Computed values

## hcp elemental ruthenium, substitutional Cu (CuRu), doped with 6.25% copper and biaxially strained by +1.6% in the (0001) plane
r²SCAN-L results
density of electronic states g(E) within roughly 0.4 eV on either side of the Fermi level: 0.955 states/eV per atom

## cubic Laves phase TaCr<sub>2</sub>, Sn atom occupying a Ta lattice site (SnTa), 1 out of 8
PBEsol results
density of electronic states g(E) within roughly 0.4 eV on either side of the Fermi level: 0.918 states/eV per atom

## Mg<sub>3</sub>In (P6<sub>3</sub>/mmc, #194), neutral In-on-Mg antisite defect (InMg), supercell of 24 atoms
OFR2 results
density of electronic states g(E) within roughly 0.4 eV on either side of the Fermi level: 0.414 states/eV per atom

## Ca2PtNiN (P4/mmm), neutral Ca vacancy, 30-atom cell
r2SCAN results
density of electronic states g(E) within roughly 0.4 eV on either side of the Fermi level: 0.378 states/eV per atom